First-principles data

When Au2TiSe3 (Imm2) is calculated with DFT (r2SCAN) (remark: doubtful), the mean high-frequency relative permittivity is 15.09 and the isotropically averaged refractive index n(λ → ∞) is 3.885.
We ran DFT (PBEsol) on BaHfIrAl (F-43m) (remark: doubtful: two programs disagree under PBEsol) and found that its 193 nm refractive index is 1.379 and its absorption index k at 193 nm is 2.492.
When NaAg3Li2Sb2 (P3m1) is calculated with DFT (r2SCAN), the formation energy per atom is -0.30 eV atom⁻¹.
When Ti<sub>5</sub>Pt<sub>3</sub> (P-4m2) is calculated with DFT (PBEsol), the V/N is 15.2 Å^3/atom.